We ran r²SCAN on r²SCAN+rVV10 geometries on a surface Ir atom (bonded to 9 Ir, and to C and Si of the adsorbate; 0.4 Å above the adsorbate-free surface's top heavy atom; one of 2 alike) beside reacted SiMe3(NHSiMe3) (split into C4H13NSi2 (on Ir) and 2 × CH3 (on Ir)) on bare Ir(111) (coverage 0.98 per nm²) (remark: other products may be lower) and found that its atoms-in-molecules (AIM) charge on Ir in the ground state is -0.43 e and its q$_{Bader}$(Ir) with the core hole (hole charge included) is -0.54 e.